Simulation summary

With scalar-relativistic Hartree-Fock, we obtain for the S + Se system (two neutral atoms in free space) (energies in the center-of-mass system, classical scattering by the repulsive branch of the lowest state identified) (remark: not checked against measurements) a diffusion cross section at 100 eV of 3.73 Å², a diffusion cross section at 300 eV of 2.15 Å², a diffusion cross section at 1000 eV of 1.06 Å² and a diffusion cross section at 3000 eV of 0.501 Å².
Calculations on an isolated Cl atom on free-standing pristine single-layer 1H-WS₂ with transition-state theory on r²SCAN+rVV10 (remark: not checked against measurements; the atom probably desorbs more easily than it passes; rough, by a factor of ten or more; no tunnelling) yield a log10 of the rate constant in s⁻¹ for crossing the barrier through the sheet from the landing site at 25 °C of -134.9, a log10 of the prefactor for crossing the barrier through the sheet in s⁻¹ (from where it lands, 25 °C) of 10.3, a log10 of the rate constant in s⁻¹ for crossing the barrier through the sheet from the landing site at 400 °C of -53.8 and a log10 of the prefactor for crossing the barrier through the sheet in s⁻¹ (from where it lands, 400 °C) of 10.5.
Calculations on an ordered monolayer of the thiol C11H24S (R-SH → RS* + ½ H2, R = undecyl) on unmodified cobalt (0001) (5.44 molecules/nm², 2 per cell) with rev-vdW-DF2 yield a number of gauche torsions along the tails, Ng of 0 per cell, an average number of bonds to the surface of 3 per molecule and an average S(molecule)–Co(surface) bond distance of 2.32 Å.
With rev-vdW-DF2, we obtain for the band of the bend of NH bonded to two Si (mixed with the antisymmetric Si-N stretch of NH bonded to two Si; 6 modes per cell) on NH₂/NH-terminated β-Si₃N₄(10-10) (4.5 NH₂ nm⁻², 4.5 NH nm⁻²) (cell area 1.3 nm²) (remark: not checked against measurements) an infrared band strength per cell for out-of-plane polarisation of 2.6 km/mol.
Calculations on a single O vacancy in the near-interface region of an amorphous SiO₂/(010)-oriented β-Ga₂O₃ structure (0.8 Å into the β-Ga2O3 from interface 1, total charge +1, reaction: H in the O vacancy → the vacancy + H on a nearby anion) with HISS (remark: one path at one site in one model; may include a change elsewhere in the stack; the products have a lower arrangement; not checked against measurements) yield an ETS − EFS of 1.20 eV and an energy change of the reaction (products minus reactants) of 0.79 eV.
With ωB97M-V//ωB97X-D3(BJ), we obtain for gaseous MoF4Cl2 (name: dichlorotetrafluoromolybdenum) a Cl 3p contribution to the orbital from which the electron is removed in vertical ionisation of 87 %, a F 2p contribution to the orbital from which the electron is removed in vertical ionisation of 10 % and an rms radius of the hole orbital for vertical ionization of 1.4 Å.
Calculations on an ordered monolayer of the thiol C4H10S (R-SH → RS* + ½ H2, R = butyl) on unmodified silver (111) (4.63 molecules/nm², 1 per cell) with rev-vdW-DF2 (remark: not checked against measurements; without the metal adatoms that real thiolates bind) yield a ΔE_rxn per molecule (vs uncoated surface + gas, negative if favourable) of -0.97 eV and an energy change per unit area on reaction of the gas with the uncoated surface (negative if energy is released) of -4.5 eV/nm².
Calculations on a C atom (bonded to 4 C) of intact adsorbed dicobalt hexacarbonyl tert-butylacetylene on bare amorphous InGaZnO4 (coverage 0.86 per nm²) with r²SCAN on r²SCAN+rVV10 geometries (remark: one small patch, and a learned potential made the glass) yield a ground-state Bader charge of C of 0.13 e, a net Bader charge of the core-ionized carbon atom, core-hole charge included of -0.99 e and a core-hole-induced increase in the adsorbate's Bader electron count (overestimates CT) of 0.07.
With HSE06 + Boltzmann transport with a constant relaxation time, we obtain for tetragonal Cu₄S₃Tl [P4/mmm, tetragonal] (geometry optimized at the r²SCAN level) (remark: the same calculation in r2SCAN missed its lab check on Hall coefficients for a constant mean free path; so anisotropic that a polycrystal's value can lie far from the mean) a weak-field ordinary Hall coefficient at 295 K with the magnetic field along the a axis of 1.93 ×10⁻¹⁰ m³/C, an ordinary part of the weak-field Hall coefficient at 295 K for H//c (RH < 0 if electron-like) of 5.14 ×10⁻¹⁰ m³/C and a directionally averaged low-field Hall coefficient R0 at T = 295 K of 3.00 ×10⁻¹⁰ m³/C.
Calculations on the initial uptake of HfCl4 after the inhibitor N,N-dimethylaniline (100 Pa; a full layer wherever it stays) on clean W(110) surface versus an a-SiO₂ surface with 4.1 OH groups per nm² (precursor partial pressure 10 Pa) with transition-state theory on optB88-vdW//r²SCAN+rVV10 (no better than guessing on published processes) (remark: r2SCAN+rVV10 missed its lab check on sticking probabilities; first steps on ideal surfaces, not a film's selectivity; one patch of a glass that a learned potential made; the limits are for a further step that takes 1 s or no time; the slab has a lower form; this approach missed its lab check on selectivity; uptake on W(110) may be too low) yield a lower limit of the common logarithm of the W(110)-to-SiO₂ uptake-rate ratio at 150 °C of -9.3, a lower limit of the common logarithm of the W(110)-to-SiO₂ uptake-rate ratio at 250 °C of -10.9, a lower limit of the common logarithm of the W(110)-to-SiO₂ uptake-rate ratio at 350 °C of -12.0, an upper bound for the uptake rate on W(110) relative to that on SiO₂, as log10, at 150 °C of 0.0, an upper bound for the uptake rate on W(110) relative to that on SiO₂, as log10, at 250 °C of 0.0 and an upper bound for the uptake rate on W(110) relative to that on SiO₂, as log10, at 350 °C of -0.1.
With rev-vdW-DF2, we obtain for Ta(CH3NCH2)(N(CH3)2)4 adsorbed on N-terminated ε-TaN(10-11) (remark: some starts fell apart, so it may be short-lived) a maximum C–N bond distance in the adsorbate of 1.47 Å and a C–H bond length in the adsorbate of 1.16 Å.
With r²SCAN on HSE06 geometries, we obtain for a Fe dopant on a Hf site in monoclinic HfO₂ [P2₁/c, monoclinic] (charge +2, spin 3, about C1 symmetry, nucleus: O with 1 Fe at 1.85 Å and 2 Hf at 2.10 Å, 1.85 Å from the atom with the most spin) (remark: a lower, rearranged state exists) a ¹⁷O quadrupolar coupling constant CQ of -4.53 MHz and a spin density integrated over the atom's Voronoi cell of 0.053 electrons.